VCuAu (space group #129)
functional: r2SCAN
states at Fermi level with spin-orbit coupling: 0.50 per eV per atom

MnAu7 (space group #139)
functional: r2SCAN
states at Fermi level with spin-orbit coupling: 0.29 per eV per atom

Ti4TaIr5 (space group #123)
functional: r2SCAN
states at Fermi level with spin-orbit coupling: 0.75 per eV per atom
cohesive energy with spin-orbit coupling: 6.68 eV/atom

Sc4SnC2Sb (space group #187)
functional: r2SCAN
states at Fermi level with spin-orbit coupling: 0.40 per eV per atom